DFT results

Bi2Sb2S3Te3, neutral Te vacancy (6-fold site) in a sheet, 20-atom cell | r²SCAN | height between the outermost atoms 7.668 Å | mean outward shift of the defect site's first shell of neighbours -0.223 Å | largest shift of a host atom 0.382 Å
Mg2Cd3STe4 (010) [Cm], 9.0 Å thick | HSE06 | calculated smallest direct gap 2.661 eV
tantalum diselenide [Cmce], 2D sheet, 1L | rVV10 | formation energy -0.63 eV/atom
NiAs-type BaO [P63/mmc], (10-10) surface, 16.2 Å film | PBEsol | surface energy 0.65 J/m2
Ca2Pd4AgSb3 [P-4m2], neutral Ag-on-Pd antisite defect (Ag_Pd) (site 3 of 3), 30-atom supercell | r²SCAN | mean outward shift of the defect site's first shell of neighbours 0.026 Å | largest shift of a host atom 0.241 Å
CsKRb2Ca4As4 [I4mm] | PBEsol | Poisson's ratio (Hill average) 0.294 | longitudinal speed of sound in a polycrystal 3.383 km/s | transverse speed of sound in a polycrystal 1.827 km/s | elastic Debye temperature 187.1 K
Nb2Te (001) [C2/m], 9.5 Å thick | HSE06 | calculated band gap 0.00 eV
magnesium silicide [P-62m], neutral Mg-on-Si antisite defect (Mg_Si) (site 1 of 2), 54-atom supercell | r²SCAN | density of states within about 0.4 eV of the Fermi level 0.233 states/eV per atom
vanadium diselenide [P-6m2], 2D sheet, 1L | r2SCAN+D3(BJ) | mean distance to the nearest neighbour 2.490 Å | height between the outermost atoms 3.167 Å | lattice constant a 3.330 Å
CaTi2Ir2 [I4/mmm], neutral Ir interstitial, 25-atom cell | PBEsol | density of states within about 0.4 eV of the Fermi level 0.624 states/eV per atom
PtPd2In [P4/mmm] | PET-OMat-S (machine-learned potential) | shear modulus (Hill average) 43.37 GPa | Young's modulus (Hill average) 119.1 GPa | elastic constant C11 185.4 GPa | elastic constant C12 144.4 GPa | elastic constant C13 138.9 GPa | elastic constant C33 187.2 GPa
Pd8In [I4/mmm] | HISS | density of states within about 0.4 eV of the Fermi level 0.660 states/eV per atom